Computed values

Within PBE, an oxygen dopant on a nitrogen site in rock-salt TiN (3.7% O substitution) is found to have a unit cell dimension a of 4.250 Å, an avg. dopant–NN distance (6 neighbors) of 2.218 Å and a ΔV/V (per-atom volumes) of 0.176 %.
Within PBE, Ti3MoAl8 [Imm2] is found to have a DOS within ~0.4 eV of E_F of 0.552 states/eV per atom.
Within PW91, a neutral lead-on-titanium antisite defect in macedonite (PbTiO3) (30-atom supercell, referenced to the pure elements) (remark: doubtful: it includes the strain energy of another functional's geometry) is found to have an E_form of 9.04 eV.
the TlYS2(11-20) surface [R-3m] (film 5.9 angstroms in thickness) was studied in r2SCAN, where its calculated band-gap energy equals 1.28 eV.
Within r2SCAN, the ordered Ga0.8Al0.2As(11-20) surface [Cm] (film 8.1 angstroms in thickness) is found to have an electron affinity (EA) of 3.97 eV.
A free-standing 2D crystal of ordered Bi2S1.5Te1.5 [C2/m] (2 ML) was studied in HSE06, where its VBM depth below vacuum equals 5.35 eV.
Within PBE, SnGe2SiO8 [Imm2] (remark: doubtful: it includes the strain energy of another functional's geometry) is found to have a heat of formation of -1.77 eV per atom.
Within PBE, the ordered Hf0.5Zr0.5Se2(11-20) surface [R-3m] (film 9.9 angstroms in thickness) is found to have a work function φ of 4.80 eV.